Calculated properties

[harmonic transition-state theory on optB88-vdW//rev-vdW-DF2] the reaction Ru(EtCp)2* → Ru(EtCp)* + (EtCp)* on Ru(0001) precovered with 7.5 CO per nm², 1.59 nm² cell (remark: the same calculation in rev-vdW-DF2 missed its lab check on clean surfaces' barriers; DFT didn't follow the whole path; may be too fast, as any rise to the separated fragments isn't counted): log10 of the forward rate constant in s⁻¹ (200 °C) = -0.9, log10 of the forward rate constant in s⁻¹ (300 °C) = 1.4, log10 of the forward rate constant in s⁻¹ (400 °C) = 3.1
[harmonic transition-state theory on r2SCAN+rVV10//rev-vdW-DF2] TaCl dissociation (TaCl* → Ta* + Cl*) on TaSi₂(10-12), Si terminated, at a Cl precoverage of 5.2 per nm², simulation cell of 1.53 nm² in the surface plane (remark: the same calculation in rev-vdW-DF2 missed its lab check on clean surfaces' barriers; the layer rearranges into a higher form than its reference, and a lower one may exist; the barrier may be too high, as the path starts above the reactants' lowest state; the saddle has no imaginary mode on a rigid slab; the surface itself rearranges; the barrier may be too low, as DFT didn't follow the whole path): log10 of the forward rate constant in s⁻¹ (200 °C) = -27.9, log10 of the forward rate constant in s⁻¹ (300 °C) = -21.0, log10 of the forward rate constant in s⁻¹ (400 °C) = -16.0
[harmonic transition-state theory on r2SCAN+rVV10//rev-vdW-DF2] HCOOH(a) → HCOO(a) + H(a) on Rh(111) precovered with 1.3 hexafluoroacetylacetonato ligands/nm², 1.57 nm² cell, hfac: hexafluoroacetylacetonate (remark: the same calculation in rev-vdW-DF2 missed its lab check on clean surfaces' barriers; the slab's lower magnetic state isn't used): log10 of the forward rate constant in s⁻¹ (200 °C) = 9.8, log10 of the forward rate constant in s⁻¹ (300 °C) = 10.4, log10 of the forward rate constant in s⁻¹ (400 °C) = 10.8, log10 of the backward rate constant in s⁻¹ (300 °C, per site at unit coverages) = 3.9
[harmonic transition-state theory on r2SCAN+rVV10//rev-vdW-DF2] elementary step AlH(CH₃)₂* → Al(CH₃)₂* + H* on RhAl(110) (Al/Rh termination, Rh precoverage 15.8 nm⁻²), simulation cell of 1.01 nm² in the surface plane (remark: the same calculation in rev-vdW-DF2 missed its lab check on clean surfaces' barriers; a bond is so stretched that an adsorbate may be little more than its pieces; a pose with a barely broken bond is lower; an adsorbed state may be short-lived; it may split as it lands): log10 of the forward rate constant in s⁻¹ (200 °C) = 11.6, log10 of the forward rate constant in s⁻¹ (300 °C) = 11.9, log10 of the forward rate constant in s⁻¹ (400 °C) = 12.1